Within r2SCAN meta-GGA, the point defect Al_Ga in GaSrSi (P-6m2, no. 187) (on 1 of 8 sublattice sites) is found to have a lattice parameter a of 4.189 Å, a length of lattice vector c of 4.740 Å, a mean distance between the dopant and its 3 nearest neighbours of 2.429 Å and a lattice volume change on a per-atom basis of 0.588 %.